DFT results

SnTa2HfSe8 (space group P2/m) / DFT-r2SCAN / mean density of states in a window of roughly ±0.4 eV centred on EF: 0.213 states/eV per atom
CaCu3SiGe3O12 (space group R-3) / rSCAN / largest local spin magnetic moment μ_spin: 0.655 μ_B
UFe4C4 (space group I4/m) / DFT-PBEsol (remark: doubtful: the cell is unstable against strain in DFT) / second-order elastic constant C11: 183.1 GPa / second-order elastic constant C12: 369.7 GPa / second-order elastic constant C13: 194.7 GPa / second-order elastic constant C33: 351.8 GPa / second-order elastic constant C44: 127.0 GPa
WNi4 (space group I4/m), +1.5% biaxial strain in the (110) plane / DFT-PBEsol / mean density of states in a window of roughly ±0.2 eV centred on EF: 0.954 states/eV per atom / strain-induced change in total energy: 5.774 meV/atom / mean in-plane normal stress in the tension-positive convention: 5.346 GPa
Br3F (space group Cmc2_1) / HSE06+D3 / calculated energy gap: 3.02 eV
C18H10S4 (space group P-1), under 6 GPa / rVV10 / effective mass of electrons: 0.60 m₀
RuW3Ni2Ag2Al8 (space group Fmmm) / MACE-MPA-0 (machine-learned potential) / softest optical mode frequency at q = 0 (negative if unstable): 41.55 cm^-1
Bi2Ca5O2 (space group P4/mmm), under biaxial strain of +2.4% in the (001) plane / GW (G0W0 from HSE06) / calculated Eg (direct): 2.254 eV / median ħω of optical transitions: 5.182 eV